iron arsenide (Fe₃As) (space group P6₃/mmc), (0001)-oriented surface, 8.4 Å film
functional: r2SCAN meta-GGA
density of states within about 0.2 eV of the Fermi level: 0.705 states/eV per atom
spin polarisation near the Fermi level: -34.34 %
largest spin moment on one atom: 2.968 μB

Fe-Co-Ni compound FeCoNi₃ (space group Cmcm), (110)-oriented surface, 13.8 Å film
functional: DFT (PBEsol)
surface energy: 3.02 J/m2